- β-Si3N4 [P6_3/m], Au-on-Si substitution, defect charge -3, Au relaxes away from the ideal site: PBEsol (partly with r²SCAN force constants) + T-matrix (remark: not checked against measurements; the defect's scattering is probably a little low; a weak resonance can come from the cell's size; this method makes the pure crystal's conductivity far too high) resonance frequency for phonon scattering 2.0 THz